Simulation summary

WC predicts that NaCsO2Cl (space group Cm) has an electronic DOS in a window of about ±0.2 eV centered on the Fermi energy of 1.571 states/eV per atom.

DFT (r2SCAN) gives HfTiAl2 (space group P4/mmm) (+1.5% shear strain between [001] and [110]) an electronic DOS in a window of about ±0.2 eV centered on the Fermi energy of 0.718 states/eV per atom, a mean magnitude of the group velocity on the Fermi surface of 4.572 10⁵ m/s, a strain energy of 1.425 meV/atom and a τ_shear of 1.750 GPa.